First-principles data

At the HSE level, In2Ni3W in P4/mmm shows a ΔE_f of 0.0 eV atom⁻¹.

At the MACE-MPA-0 (machine-learned potential) level, NiFe2Hf3 in P4/mmm shows a ΔE_f of -0.4 eV atom⁻¹.

According to PET-OMat-S (machine-learned potential), B5N2P2As in I-4m2 has a ΔE_f of -0.1 eV atom⁻¹.

At the GGA-PBEsol level, Al2GaIn5O12 in P1 shows a ΔE_f of -2.0 eV atom⁻¹.

At the LDA level, YSbO3 in R3m (remark: doubtful: it includes the strain energy of another functional's geometry) shows a ΔE_f of -2.7 eV atom⁻¹.

At the GGA-PBEsol level, Fe3PtPd2 in Cmmm shows a ΔE_f of -0.1 eV atom⁻¹.

According to HSE, Pb2Ge3 in Imma (remark: doubtful: it includes the strain energy of another functional's geometry) has a ΔE_f of 0.2 eV atom⁻¹.

At the GGA-PBEsol level, Hf3MgN4 in Pm-3m shows a ΔE_f of -1.9 eV atom⁻¹.

At the HSE level, Pt2CoMo in Cmcm (remark: doubtful) shows a ΔE_f of -0.3 eV atom⁻¹.

According to r²SCAN, PZO (PbZrO3) in Cm has a ΔE_f of -2.7 eV atom⁻¹.

At the RPA@r2SCAN level, Al2O3 in R3m shows a ΔE_f of -3.3 eV atom⁻¹. Measurements on Al2O3 (rhombohedral, R-3c) find a formation enthalpy of -1675.7 kJ/mol (298 K).

At the HSE level, Au2BaBP in I4mm shows a ΔE_f of -0.3 eV atom⁻¹.

According to GGA-PBEsol, BeRb3KP2 in R3m has a ΔE_f of -0.3 eV atom⁻¹.

According to MACE-MPA-0 (machine-learned potential), Ge3Sn3C2 in R3m has a ΔE_f of 0.5 eV atom⁻¹.

At the PET-OMAD-S (machine-learned potential) level, PtAlGe in F-43m shows a ΔE_f of -0.6 eV atom⁻¹.

According to AM05, GaZn2Ti3 in P4/mmm has a ΔE_f of -0.3 eV atom⁻¹.

According to HSE, AlCuZr2 in I4/mmm (remark: doubtful: it includes the strain energy of another functional's geometry) has a ΔE_f of -0.3 eV atom⁻¹.

According to GGA-PBEsol, Al2Pt2LaMg in P-3m1 has a ΔE_f of -0.9 eV atom⁻¹.

At the GGA-PBEsol level, SnSi11 in Pmm2 shows a ΔE_f of 0.0 eV atom⁻¹.

According to GGA-PBEsol, Mg2Ca2AsSe2Cl in Imm2 has a ΔE_f of -1.5 eV atom⁻¹.

At the r²SCAN level, CdLiKSe2 in I-4m2 shows a ΔE_f of -1.2 eV atom⁻¹.

According to WC, BaTlO6I in P312 (remark: doubtful: it includes the strain energy of another functional's geometry) has a ΔE_f of -1.1 eV atom⁻¹.

According to r²SCAN, Sr9PN5 in Cm has a ΔE_f of -0.7 eV atom⁻¹.

At the PET-OMat-S (machine-learned potential) level, β-magnesium silver antimonide shows a ΔE_f of -0.2 eV atom⁻¹.

At the GGA-PBEsol level, Al2In2PSb3 in P3m1 shows a ΔE_f of -0.1 eV atom⁻¹.

At the HSE level, Ag5Rb in P6/mmm (remark: doubtful: it includes the strain energy of another functional's geometry) shows a ΔE_f of 0.0 eV atom⁻¹.

According to r²SCAN, Sn3Zn5Se8 in R-3m has a ΔE_f of -0.4 eV atom⁻¹.

According to r²SCAN, MgSiF6 in R-3 has a ΔE_f of -3.6 eV atom⁻¹.

At the GGA-PBEsol level, SnCuY in P6_3mc shows a ΔE_f of -0.7 eV atom⁻¹.

At the r²SCAN level, HgCdMg3SeTe4 in Cm shows a ΔE_f of -0.8 eV atom⁻¹.

According to GGA-PBEsol, GaInZnTe2Se2 in C2 has a ΔE_f of -0.4 eV atom⁻¹.

At the AM05 level, ScLuAsTe in R3m shows a ΔE_f of -1.3 eV atom⁻¹.